DFT results

| formula | space group | system | theory | remark | result |
|---|---|---|---|---|---|
| Si3N4/Al0.25Ga0.75N structure with polar interfaces | - | Al atom (bonded to 1 H at 1.76 Å and 4 N at 1.94 to 1.99 Å; bonded to the added H; 4.0 Å into the Al0.25Ga0.75N from the interface at the N face (000-1) of Al0.25Ga0.75N) at interstitial H (charge -1; 4.6 Å into the Al0.25Ga0.75N from the interface at the N face (000-1) of Al0.25Ga0.75N) in a stack | r2SCAN ΔSCF on HSE06 geometries | atoms' shifts narrowly missed their lab check; one small model of the interface; the frozen core made Al's shifts 12% off in test molecules | Al 2p core-level shift relative to the same atom in the defect-free structure -0.64 eV |
| amorphous HfO2 on amorphous Al2O3 | - | Al atom (bonded to 4 O at 1.72 to 1.93 Å; 2.7 Å from the defect's centre; 5.1 Å into the amorphous Al2O3 from the other interface) at an O vacancy (charge +2; 4.2 Å into the amorphous Al2O3 from the interface) in a stack | r2SCAN ΔSCF on HSE06 geometries | atoms' shifts narrowly missed their lab check; one small model of the interface; includes a wider rearrangement of the stack; the frozen core made Al's shifts 12% off in test molecules | Al 2p core-level shift relative to the same atom in the defect-free structure 0.99 eV |
| gallium nitride | - | Si–Al defect pair (SiGa–AlGa), charge +1, atom: Al with 4 N at 1.88 to 1.95 Å, part of the defect | HSE06 ΔSCF on r2SCAN geometries | such values missed their lab check, which had only other elements | Al 2p core-level shift with respect to Al_Ga in the 0 charge state 0.58 eV |
| rutile titanium dioxide | P4_2/mnm | Mg–Al defect pair (MgTi–AlTi), charge -3, atom: Al with 6 O at 1.87 to 1.95 Å, part of the defect | r2SCAN ΔSCF | such values missed their lab check, which had only other elements | Al 2p core-level shift with respect to Al_Ti in the -1 charge state -0.13 eV; initial-state component of the Al 2p XPS chemical shift, referenced to aluminum substituting for titanium in the -1 charge state -0.14 eV; final-state screening term in ΔE_B(Al 2p) relative to Al_Ti(q = -1) 0.01 eV |